Computed values

Compound; Symmetry; Case; Functional; Remark; Result
zinc-blende GeSi; -; lithium substitutional on germanium; DD-RSH-CAM; "not converged with the cell's size; may be too deep"; "acceptor ionization energy (-/0) 0.41 eV; (-/0) defect level below the bottom of the conduction band 0.60 eV"
bare rutile SnO2(110); -; ordered monolayer of the thiol C7H8S (R-SH → RS* + H*, R = benzyl, H* on a surface anion), 2.33 molecules per nm², 1 per cell; rev-vdW-DF2; "not checked against measurements; sensitive to the slab's thickness"; "monolayer formation energy per molecule from the uncoated substrate and the vapor (negative values favorable) -2.23 eV; monolayer formation energy per unit area from the uncoated surface and the gas (negative if favourable) -5.2 eV/nm²"
dried amorphous SiO2, with strained, exposed Si and 1.4 free OH per nm²; -; "C atom (in C6H16HfN2; bonded to 3 H and N; C-N 1.44 Å) of reacted Hf(NEtMe)4 (split into C6H16HfN2 (on O and Si) and 2 × C3H8N (on Si)), coverage 0.69 per nm²"; r²SCAN ΔSCF on r²SCAN+rVV10 geometries; "not checked against measurements; one small patch, and a learned potential made the glass; the surface is metastable, as it has a lower form; other products may be lower"; "core-level C 1s binding-energy shift relative to C bonded to 3 H and N in gaseous Hf(NEtMe)4, a mean over 4 such atoms 0.48 eV; initial-state effect on the C 1s CLBE shift, referenced to C bonded to 3 H and N in Hf(NEtMe)4 vapor, mean over 4 such atoms 0.94 eV; C 1s CLS final-state contribution (ref. C bonded to 3 H and N, gaseous Hf(NEtMe)4, mean over 4 such atoms) -0.46 eV"
bare Ti(0001); -; reaction TiCl4 → TiCl3* + Cl* (dissociative adsorption), 1.19 nm² cell; r²SCAN+rVV10; "not checked against measurements; other bonds change too; r2SCAN+rVV10's magnetism here may be an artefact"; energy of the product relative to the separated reactants -5.59 eV
an extra Mo atom in amorphous GeSe; -; charge +4, Fermi level at mid-gap, mean over cells' lowest sites; r²SCAN+rVV10 on r²SCAN geometries; "not checked against measurements; a learned potential made the glass; charge or spin leaves the guest in some cells"; "solution energy relative to bulk Mo 1.84 eV; solution energy (atomic Mo reference) -4.14 eV"
O vacancy near the interface of amorphous HfO2 on monolayer WS2; -; 5.1 Å into the amorphous HfO2 from interface 2, at a site bonded to 3 Hf; HSE06+D3(BJ); "one site in one model; one charge is only metastable; the defect moves or rebonds away from this site; not converged with the cell's size; a lower structure may be missing; this method missed its lab check"; "E_t − E_V (+2/+1, ML WS2) 5.20 eV; (+2/+1) transition level below the conduction band minimum of monolayer WS2 -3.13 eV; defect level (+2/+1) above E_V of a-HfO2 6.51 eV; energy from the +2/+1 transition level up to the amorphous HfO2 CBM -0.96 eV; E_t − E_V (+2/0, ML WS2) 3.77 eV; (+2/0) transition level below the conduction band minimum of monolayer WS2 -1.71 eV"
SiHI2* → SiI2* + H* on Ru/Si-terminated RuSi(110) (CsCl-type) with 10.3 Si per nm² already adsorbed; -; 0.97 nm² cell; harmonic transition-state theory on rev-vdW-DF2; "this method missed its lab check on clean surfaces' barriers; the saddle has no imaginary mode on a rigid slab; the barrier may be too low, as DFT didn't follow the whole path"; "base-10 logarithm of the forward reaction rate constant in s⁻¹ at 200 °C 7.3; base-10 logarithm of the forward reaction rate constant in s⁻¹ at 300 °C 8.2; base-10 logarithm of the forward reaction rate constant in s⁻¹ at 400 °C 8.8; base-10 logarithm of the per-site reverse rate constant in s⁻¹ at 300 °C and unit coverages 2.4"
(0001) face of beta-Si3N4 bearing 6.0 chlorine atoms and 6.0 NH groups per square nanometer; -; etch step (*N)2(*NH)SiCl + HF(g) + NH3(g) → (*N)2SiClF + *NH2 + NH3(g) (HF breaking the Si-N back bond (to *NH), with NH3 as the proton's relay), 1.50 nm² cell; r²SCAN+rVV10; -; ΔZPE for co-adsorption of both molecules prior to reaction 0.16 eV
gas-phase ligand exchange RhCl3 + Si(CH3)3(N(CH3)2) → Rh(N(CH3)2)Cl2 + SiCl(CH3)3; -; -; PW6B95-D3(BJ)//ωB97X-D3(BJ); "not checked against measurements; a ground state's spin is unsure"; enthalpic barrier at 298 K from infinitely separated reactants along the singlet reaction path -98.9 kJ/mol
zinc-blende GaP; No. 216; hydrogen interstitial paired with a cadmium substitutional on gallium, charge 0, atom: P with 3 Ga at 2.33 to 2.34 Å and 1 Cd at 2.44 Å, 2.4 Å from the defect; r²SCAN ΔSCF; "such values missed their lab check, which had only other elements; one k-point can split like atoms by about 0.3 eV"; "E_B(P 2p) − E_B(P 2p, perfect crystal) -0.32 eV; initial-state term of ΔE_B(P 2p) (defective minus perfect crystal) -0.33 eV; final-state contribution to the P 2p core-level shift relative to the perfect crystal 0.01 eV"
V_O with 2 added H near the a-La2O3/a-HfO2 interface; -; 0.5 Å into the amorphous HfO2 from interface 1; r2SCAN; "one site in one model; a lower structure may be missing; includes a wider rearrangement of the stack; not checked against measurements"; "E_b relative to 2 free H atoms (positive if bound), at fixed charge q = +2 5.62 eV; E_b relative to 2 free H atoms (positive if bound), E_F at midgap of a-La2O3 5.62 eV"
InAl7N8; No. 8; vanadium substitutional on aluminum, an ordered alloy, on the 4b site with 4 N neighbours at a mean 1.90 Å; r²SCAN with HSE06 band edges; this method missed its lab check; "most positive stable charge state 2 e; lowest stable defect charge state -1 e"
pristine W(110); -; "surface W atom (bonded to 10 W, and to Ti of the adsorbate; level with the adsorbate-free surface's top heavy atom; one of 2 alike) beside the adsorbed product of the step TiCl3* → TiCl2* + Cl* (earlier: TiCl4 dissociates at its bond to Cl), coverage 0.88 per nm²"; r²SCAN ΔSCF on r²SCAN+rVV10 geometries; "its lab check passed, but had no case like this; the product may have lower forms"; "W 4f7/2 binding energy (referenced to the Fermi level, calibrated to one measured line) 30.84 eV; E_B(W 4f7/2) − E_B(substrate W 4f7/2) -0.55 eV; initial-state contribution to the W 4f7/2 core-level shift relative to the substrate peak -0.49 eV; final-state contribution to the W 4f7/2 core-level shift relative to the substrate peak -0.06 eV"
Hf0.5Zr0.5O2/SiO2 (IL)/Si(001); -; "Si atom (bonded to 1 H at 1.59 Å and 3 Si at 2.33 to 2.34 Å; bonded to the added H; 7.0 Å into the Si from the Si/SiO2 interface at the channel's upper face) at interstitial H (charge +1; 7.8 Å into the Si from the Si/SiO2 interface at the channel's lower face) in a stack"; HSE06; one small model of the interface; ground-state intrinsic atomic orbital (IAO) charge on the silicon atom 0.22 e
amorphous mixed oxide of indium, gallium and zinc in the atomic proportions 1:4:1; -; O atom (neighbours Ga at 1.87 Å (which has 4 O), Ga at 1.90 Å (5 O), Zn at 2.00 Å (4 O)), defect-free, quenched sample 4, 1 eV broadening, energy scale calibrated to ZnO's measured peak; LAK with a full core hole on r²SCAN geometries; "not checked against measurements; a learned potential made the glass"; "O K-edge absorption cross section at the 1st of 3 peaks 1.11 Mb; σ_peak (O K-edge, 2nd of 3 peaks) 0.97 Mb; σ_abs at the 3rd of 3 O K-edge peaks 0.37 Mb"
zincite (ZnO); -; vanadium substitutional on zinc, net spin 1 μB at charge +2 and 2 μB at charge +1; DD-r²SCAN; -; "(+/2+) defect level above the top of the valence band 1.58 eV; (+/2+) defect level below the bottom of the conduction band 1.77 eV"